[GGA-PBE] ruthenium metal (Ru), (10-10) surface plane, 11.6 Å film: near-Fermi-level density of states (DOS, window half-width ≈ 0.2 eV) = 1.210 states/eV per atom
[GGA-PBEsol] nickel (Ni), (001) thin film, about 9 Å thick, with Fe for the outermost Ni: near-Fermi-level density of states (DOS, window half-width ≈ 0.2 eV) = 1.280 states/eV per atom, spin polarisation of the electronic states near the Fermi level = -66.01 %, largest atomic spin magnetic moment = 2.676 μB
[GGA-PBEsol] GeNiPtSi (100) surface (space group Pmn2_1), 7.0 Å film: near-Fermi-level density of states (DOS, window half-width ≈ 0.2 eV) = 0.467 states/eV per atom
[GGA-PBEsol] Heusler GeLiPd2 (110) surface (space group Fm-3m), 6.4 Å film: near-Fermi-level density of states (DOS, window half-width ≈ 0.2 eV) = 0.453 states/eV per atom
[GGA-PBEsol] AuCuIn8 (010) surface (space group C222), 6.0 Å film (remark: doubtful): near-Fermi-level density of states (DOS, window half-width ≈ 0.2 eV) = 0.442 states/eV per atom
[GGA-PBEsol] B2 iron monoaluminide (110) surface, 6.1 Å film: near-Fermi-level density of states (DOS, window half-width ≈ 0.2 eV) = 1.298 states/eV per atom, spin polarisation of the electronic states near the Fermi level = -70.47 %, largest atomic spin magnetic moment = 1.888 μB
[GGA-PBE] Ru3Si2VZr3 (10-10) surface (space group P-62m), 17.2 Å film: near-Fermi-level density of states (DOS, window half-width ≈ 0.2 eV) = 0.791 states/eV per atom
[GGA-PBE] CoNi2Si6 (10-10) surface (space group P-3m1), 13.2 Å film: near-Fermi-level density of states (DOS, window half-width ≈ 0.2 eV) = 0.315 states/eV per atom
[GGA-PBEsol] CN2Ti3 (010) surface (space group C2/c), 13.5 Å film: near-Fermi-level density of states (DOS, window half-width ≈ 0.2 eV) = 0.358 states/eV per atom
[GGA-PBE] Sc2Pt3Si2, (010) film, about 9 Å thick: near-Fermi-level density of states (DOS, window half-width ≈ 0.2 eV) = 0.483 states/eV per atom
[GGA-PBEsol] CuAl3 (space group Pm-3m), (111) surface, 4.5 Å film (remark: doubtful): near-Fermi-level density of states (DOS, window half-width ≈ 0.2 eV) = 0.680 states/eV per atom
[GGA-PBEsol] WPtPd (space group Imm2): near-Fermi-level density of states (DOS, window half-width ≈ 0.2 eV) = 0.563 states/eV per atom, average Fermi velocity = 5.124 10⁵ m/s